Compound & Space group & Case & Theory & Calculated band gap [eV] \\
\hline
Cu2BiO4 & I4_1/a & - & HSE03 & 0.00 \\
(100) Lu2Au2Sn surface & P4_2/mnm & 11.6 Å film & DFT-r2SCAN & 0.00 \\
(10-10) SrSiV2O8 surface & P-3 & 13.8 Å film & DFT-HSE06 & 4.55 \\
NiAuAgIn2 & P3m1 & (11-20) surface, 4.4 Å film & HISS & 0.00 \\
(001) In2Al surface & C2/c & 13.3 Å film & r²SCAN+D3(BJ)-ATM+SOC & 0.00 \\
Ge2Si & P2/m & - & DFT-HSE06 & 1.08 \\
TaRu5Si4 & P4/mmm & - & SOGGA & 0.00 \\
(010) MgIn2 surface & Cm & 5.0 Å film & WC & 0.00 \\